Simulation summary

- amorphous-phase As2Se3, one CO2 molecule, lowest-energy interstitial site of one cell, centre 2.81 Å from the nearest pristine host atom, shortest contact with the host O···As 3.11 Å: r²SCAN on r²SCAN+rVV10 geometries (remark: not checked against measurements; a learned potential made the glass) energy of solution from the gas phase (negative if energetically favourable) 0.06 eV